Crystal	Functional	Remark	Electron barrier [eV]	Hole barrier [eV]
hexagonal MnBi (10-10) contact to monoclinic As2Se3 (010)	r²SCAN+rVV10 with HSE06 band edges	this method failed a lab check: a barrier's change between two metals on one substrate	1.34	0.63
CrB-type TaB (111) contact to rhombohedral LaAlO3 (10-14)	r²SCAN+rVV10 with HSE06 band edges	this method failed a lab check: a barrier's change between two metals on one substrate	1.23	4.01